First-principles data

| crystal | case | functional | remark | result |
|---|---|---|---|---|
| gaseous PH2(NCO) | name: (isocyanato)phosphine | ωB97M-V without VV10//ωB97X-D3(BJ) | - | dipole moment 2.16 D |
| gaseous RhH2Cl | name: chlorodihydridorhodium | ωB97M-V without VV10//ωB97X-D3(BJ) | a species has a lower, rearranged form | dipole moment 3.77 D |
| gaseous Ru(CO)(PF3) | name: carbonyl(trifluorophosphine)ruthenium | ωB97M-V without VV10//ωB97X-D3(BJ) | a ground state's spin is unsure | dipole moment 4.48 D |
| gaseous Rh(PF3)4 | name: tetrakis(trifluorophosphine)rhodium | ωB97M-V without VV10//ωB97X-D3(BJ) | - | dipole moment 0.18 D |
| gaseous W(OSiH2OSiH2OSiH2F)F5 | - | ωB97X-D3(BJ) | - | dipole moment 3.27 D |
| gaseous GeCl3(OPh) | - | PBE0-D3(BJ) | - | dipole moment 1.44 D; HOMO energy -7.25 eV; calculated HOMO-LUMO gap 5.21 eV; zero-point energy 261.6 kJ/mol; standard entropy at 298 K 458 J/(mol K); harmonic wavenumber of the strongest infrared band 1254 cm-1 |
| gaseous ScOBr | name: bromooxoscandium | ωB97M-V without VV10//ωB97X-D3(BJ) | - | dipole moment 5.63 D |
| gaseous Se(NH2)2 | - | PBE0-D3(BJ) | - | dipole moment 2.66 D; HOMO energy -6.43 eV; calculated HOMO-LUMO gap 5.91 eV; zero-point energy 139.1 kJ/mol; standard entropy at 298 K 284 J/(mol K); harmonic wavenumber of the strongest infrared band 524 cm-1 |
| gaseous Rh(CH3)(CO)2 | - | ωB97X-D3(BJ) | - | dipole moment 1.85 D |
| gaseous SiH3N(C(CH3)(NCH3))(CH3) | - | ωB97X-D3(BJ) | - | dipole moment 3.19 D |
| gaseous Si(nPr)Cl3 | - | PBE0-D3(BJ) | - | dipole moment 2.25 D; HOMO energy -8.91 eV; calculated HOMO-LUMO gap 8.52 eV; zero-point energy 262.5 kJ/mol; standard entropy at 298 K 413 J/(mol K); harmonic wavenumber of the strongest infrared band 599 cm-1 |
| gaseous AlH2Cl | name: chlorodihydridoaluminium | ωB97M-V without VV10//ωB97X-D3(BJ) | - | dipole moment 1.26 D |
| an isolated pair of neutral C and Ge atoms | lowest electronic state found, positive if the Ge end is positive | scalar-relativistic r2SCAN | - | dipole moment (0.125 Å apart) -1.35 D; dipole moment (0.15 Å apart) -0.87 D; dipole moment (0.2 Å apart) 0.42 D; dipole moment (0.25 Å apart) 1.55 D; dipole moment (0.3 Å apart) 2.59 D; dipole moment (0.35 Å apart) 3.45 D |
| gaseous Mo(MeCp)(CO)(NO) | - | ωB97X-D3(BJ) | - | dipole moment 4.03 D |
| gaseous Ru(allyl)Br(CO)2 | name: (allyl)bromodicarbonylruthenium | ωB97M-V without VV10//ωB97X-D3(BJ) | - | dipole moment 4.97 D |
| gaseous Hf(MeCp)2(CH3)(NH2) | - | ωB97X-D3(BJ) | - | dipole moment 2.10 D |
| helium–rhenium neutral-atom pair in isolation | lowest electronic state found, positive if the Re end is positive | scalar-relativistic r2SCAN | - | dipole moment (1.4 Å apart) -0.59 D; dipole moment (1.5 Å apart) -2.49 D; dipole moment (1.6 Å apart) -2.36 D; dipole moment (1.8 Å apart) -2.03 D; dipole moment (2 Å apart) -1.67 D; dipole moment (2.2 Å apart) -1.34 D |
| beryllium–cadmium neutral-atom pair in isolation | lowest electronic state found, positive if the Cd end is positive | scalar-relativistic r2SCAN | - | dipole moment (0.9 Å apart) 0.10 D; dipole moment (1 Å apart) 0.29 D; dipole moment (1.1 Å apart) 0.45 D; dipole moment (1.2 Å apart) 0.58 D; dipole moment (1.3 Å apart) 0.70 D; dipole moment (1.4 Å apart) 0.79 D |
| gaseous Ag(hfac) | hfac: hexafluoroacetylacetonato | PBE0-D3(BJ) | - | dipole moment 4.75 D; HOMO energy -7.44 eV; calculated HOMO-LUMO gap 4.45 eV; zero-point energy 174.4 kJ/mol; standard entropy at 298 K 490 J/(mol K); harmonic wavenumber of the strongest infrared band 1191 cm-1 |
| gaseous MoO2(OH) | name: hydroxodioxomolybdenum | ωB97M-V without VV10//ωB97X-D3(BJ) | - | dipole moment 3.35 D |
| gaseous [BaMe2]2 | - | PBE0-D3(BJ) | - | dipole moment 0.01 D; HOMO energy -4.84 eV; calculated HOMO-LUMO gap 3.91 eV; zero-point energy 346.7 kJ/mol; standard entropy at 298 K 498 J/(mol K); harmonic wavenumber of the strongest infrared band 2940 cm-1 |
| gaseous Ti(NMe2)3(NSi2H6) | NSi2H6: disilylamido | PBE0-D3(BJ) | - | dipole moment 2.73 D; HOMO energy -6.11 eV; calculated HOMO-LUMO gap 5.22 eV; zero-point energy 792.1 kJ/mol; standard entropy at 298 K 644 J/(mol K); harmonic wavenumber of the strongest infrared band 881 cm-1 |
| gaseous Al(OSi(CH3)(OSiH3)2)(CH3CH(CH3)O)(CH3) | - | ωB97X-D3(BJ) | - | dipole moment 2.47 D |
| oxygen–tantalum neutral-atom pair in isolation | lowest electronic state found, positive if the Ta end is positive | scalar-relativistic r2SCAN | - | dipole moment (0.5 Å apart) -0.31 D; dipole moment (0.6 Å apart) 0.23 D; dipole moment (0.7 Å apart) 0.54 D; dipole moment (0.8 Å apart) -4.26 D; dipole moment (0.9 Å apart) -3.54 D; dipole moment (1 Å apart) -2.55 D |